ScHf3Al8 (P3m1), Pb substituting for Al (site 3 of 4), 1 in 24
functional: BLYP
electronic DOS in a window of about ±0.4 eV centered on the Fermi energy: 0.410 states/eV per atom

Sc2AgGa (P4/mmm), neutral Ag-on-Sc antisite, 32-atom cell
functional: vdW-DF2
electronic DOS in a window of about ±0.4 eV centered on the Fermi energy: 0.817 states/eV per atom

filled skutterudite BaRu4Sb12, Os_Ru, site fraction 1/8
functional: DFT (PBEsol)
electronic DOS in a window of about ±0.4 eV centered on the Fermi energy: 0.641 states/eV per atom

BaMg2AgGe (I4mm), Sn substituting for Ge, 1 in 5
functional: r2SCAN meta-GGA
electronic DOS in a window of about ±0.4 eV centered on the Fermi energy: 0.424 states/eV per atom

Ba2MgAu4Si3 (P-4m2), neutral N interstitial, 40-atom cell
functional: HISS
electronic DOS in a window of about ±0.4 eV centered on the Fermi energy: 0.287 states/eV per atom

TaNb2WP4 (Pmm2, #25), Nb_W (q = 0), 32 atoms/cell
functional: GAM
electronic DOS in a window of about ±0.4 eV centered on the Fermi energy: 0.322 states/eV per atom

VPt6Pd (P4/mmm, #123), O_i (q = 0), 32 atoms/cell
functional: HSE06 hybrid DFT
electronic DOS in a window of about ±0.4 eV centered on the Fermi energy: 0.704 states/eV per atom

Pd5Zn6 (C2/m), Ni substituting for Pd (site 3 of 3), 1 in 15
functional: DFT (PBEsol)
electronic DOS in a window of about ±0.4 eV centered on the Fermi energy: 0.318 states/eV per atom

B11 TiAu (P4/nmm, #129), Mg_Ti, site fraction 1/16
functional: r2SCAN meta-GGA
electronic DOS in a window of about ±0.4 eV centered on the Fermi energy: 0.620 states/eV per atom

Hf4Ti2Al3C3 (C2/c), N substituting for C (site 2 of 2), 1 in 6
functional: HISS
electronic DOS in a window of about ±0.4 eV centered on the Fermi energy: 0.253 states/eV per atom

V12Al3Ge (Pmmm, #47), neutral vanadium on the Al site (site 2 of 2), 32 atoms/cell
functional: r²SCAN+SOC
electronic DOS in a window of about ±0.4 eV centered on the Fermi energy: 1.213 states/eV per atom

Pd3In (Pm-3m)
functional: HSE06 hybrid DFT
electronic DOS in a window of about ±0.4 eV centered on the Fermi energy: 0.469 states/eV per atom

Ba2Pt5Si (I4mm), Pb substituting for Si, 1 in 4
functional: r2SCAN meta-GGA
electronic DOS in a window of about ±0.4 eV centered on the Fermi energy: 0.341 states/eV per atom

Hf3Ir2Au3 (P-62m), neutral Ir vacancy, 24-atom cell
functional: HSE06 hybrid DFT
electronic DOS in a window of about ±0.4 eV centered on the Fermi energy: 0.418 states/eV per atom

MgMoIr2 (P4/mmm, #123), Pt_Ir, site fraction 1/16
functional: DFT (PBEsol)
electronic DOS in a window of about ±0.4 eV centered on the Fermi energy: 0.563 states/eV per atom

V3MnGa2C2 (P3m1, #156)
functional: r2SCAN meta-GGA
electronic DOS in a window of about ±0.4 eV centered on the Fermi energy: 0.480 states/eV per atom
spin polarization P close to the Fermi level: -9.62 %
largest local spin magnetic moment μ_spin: 2.534 μ_B

MgAu14Cu (P4/mmm, #123), Zn_Au (site 4 of 5), site fraction 1/28
functional: DFT-LDA
electronic DOS in a window of about ±0.4 eV centered on the Fermi energy: 0.293 states/eV per atom

Ag5In (R3m, #160), Mg_In, site fraction 1/4
functional: r2SCAN meta-GGA
remark: doubtful
electronic DOS in a window of about ±0.4 eV centered on the Fermi energy: 0.261 states/eV per atom

Sc2HfN2 (R-3m, #166)
functional: MGGAC
electronic DOS in a window of about ±0.4 eV centered on the Fermi energy: 0.502 states/eV per atom

CrFeCo4Al2 (R-3m, #166), Cd_Al, dopant: Cd, 12.5%
functional: DFT (PBEsol)
remark: doubtful
electronic DOS in a window of about ±0.4 eV centered on the Fermi energy: 0.742 states/eV per atom
spin polarization P close to the Fermi level: 57.28 %
total spin magnetic moment of the cell: 31.04 μ_B
largest local spin magnetic moment μ_spin: 2.716 μ_B

Heusler FeCo2Ga, Rh_Fe, site fraction 1/8
functional: DFT (PBEsol)
electronic DOS in a window of about ±0.4 eV centered on the Fermi energy: 0.556 states/eV per atom
spin polarization P close to the Fermi level: -11.87 %
total spin magnetic moment of the cell: 37.18 μ_B
largest local spin magnetic moment μ_spin: 2.742 μ_B

L12 TaRh3
functional: BLYP
electronic DOS in a window of about ±0.4 eV centered on the Fermi energy: 0.641 states/eV per atom

Sn6TeS8 (Cm, #8)
functional: DFT-LDA
electronic DOS in a window of about ±0.4 eV centered on the Fermi energy: 0.361 states/eV per atom

WRhPtNi (I-4m2), neutral Ni-on-W antisite, 32-atom cell
functional: DFT (PBEsol)
electronic DOS in a window of about ±0.4 eV centered on the Fermi energy: 0.879 states/eV per atom